compound & space group & case & functional & theoretical E$_g$^dir [eV] \\
\hline
trigonal Pb$_2$SnSTe$_2$(11-20) surface & P3m1 & 8.8 Å film & HISS & 1.807 \\
trigonal InGeGaTe$_3$(11-20) surface & P3m1 & 4.2 Å film & WC & 0.614 \\